DFT results

Calculations on the (100) surface of TaNbO5 (space group Pmn21) (5.8 Å film) with DFT (PBE) yield a specific surface energy of 0.61 J/m2.
With DFT (PBE), we obtain for rhombohedral CoFe4(10-11) (space group R-3m, rhombohedral) (film 4.2 angstroms in thickness) (remark: doubtful: it includes the strain energy of another functional's geometry) a specific surface energy of 3.49 J/m2.